Formula, Symmetry, Case, Functional, Remark, Result
CsHg2InSe4(001) surface, #23, slab thickness = 13.8 Å, WC, -, electron affinity 3.8 eV
antiperovskite La3InN, -, "carbon dopant on a nitrogen site (CN), dopant: C, 12.5%", r2SCAN+rVV10, -, DOS within ~0.4 eV of E_F 0.494 states/eV per atom
Au5Cu, Cmmm, "(100) surface, 9.8 Å film", r²SCAN, -, mean nearest-neighbour distance 2.759 Å; vertical distance between the film's topmost and bottommost nuclei 8.041 Å; separation of the closest pair of atoms 2.654 Å
Bi5SbS2Te7, #8, "2D slab, layer count 2", r2SCAN+rVV10, -, E_vac − E_VBM 5.4 eV
HfTi4C5, I4/mmm, "neutral Ti vacancy (site 2 of 2), 50-atom cell", LAK, doubtful: the cell's symmetry or starting geometry may have kept it from a lower structure, DOS within ~0.4 eV of E_F 0.201 states/eV per atom
Sr2CaPbS4, #10, "neutral sulfur vacancy defect (VS) (next to 1 Ca, 2 Pb and 3 Sr), 32-atom simulation cell", HSE, -, theoretical largest E_g near the Fermi energy 1.608 eV; theoretical E_gap (HOMO-LUMO) 1.608 eV
Fe8Ga, #139, "neutral gallium on the iron site (GaFe) (14-fold site), 27-atom simulation cell", r2SCAN+rVV10, -, DOS within ~0.4 eV of E_F 0.595 states/eV per atom; spin polarization near E_F -42.93 %; net magnetic moment of the simulation cell (spin only) 59.85 μ_B; highest spin moment of any atom 2.805 μ_B
LaZn2GaAl, #44, -, r2SCAN+SOC, -, enthalpy of formation -0.5 eV per atom